Simulation summary

amorphous SiO2 surface with 4.1 OH groups per nm², band of the Si-O stretch of O bonded to Ru and Si (mixed with the Si-O stretch of OH bonded to Si; one mode per cell) at the reacting site before the step O-H* + O-Ru(EtCp)* → (O)2Ru* + EtCpH (earlier: Ru(EtCp)(dmpd) binds at O-H and loses dmpd as Hdmpd; dmpd = 2,4-dimethylpentadienyl), 1.5 nm² cell
functional: r²SCAN+rVV10
remark: not checked against measurements; one small patch, and a learned potential made the glass
IR intensity per cell with the field normal to the surface: 5.7 km/mol